Calculated properties

* SnGe2Si2 [Cm], +0.5% biaxial strain in the (001) plane: r²SCAN ΔE vs. the undeformed cell 0.525 meV/atom, average in-plane stress (σxx + σyy)/2 (tensile > 0) 0.745 GPa
* Nb2O2F3 [C2/c], +3% biaxial strain in the (001) plane: GGA-PBE ΔE vs. the undeformed cell 12.29 meV/atom, average in-plane stress (σxx + σyy)/2 (tensile > 0) 4.918 GPa